1. MgCdPI (P3m1), +1% biaxial strain in the (0001) plane, other dimensions held: PBEsol+D3(BJ) (remark: without LO-TO splitting) highest zone-center phonon frequency 403 cm⁻¹
2. Ti4V3MoN4 (Pmm2): PET-MAD-S 1.6 (machine-learned potential) (remark: without LO-TO splitting) highest zone-center phonon frequency 732 cm⁻¹
3. YAl2N3 (Immm): PET-OMAD-S (machine-learned potential) (remark: without LO-TO splitting) highest zone-center phonon frequency 653 cm⁻¹
4. GaB3N2P2 (Imm2): PBE+D3(BJ) (remark: without LO-TO splitting) highest zone-center phonon frequency 1208 cm⁻¹